Calculated properties

Within PBEsol, GaIn₂Sc₂Y₂N₇ (Imm2, orthorhombic) (remark: doubtful: the cell and its end members may not have kept one structure) is found to have a formation energy referenced to the Imm2 phases of Y₂Sc₂In₃N₇ and Y₂Sc₂Ga₃N₇ of 18.90 meV/atom.